Calculated properties

Formula; Functional; Energy relative to the starting structure [eV]
Si: silicon with 1 B, 1 P and 1 H added, and 1 Si removed, in charge state +1, structure 32f11f; r2SCAN; -1.42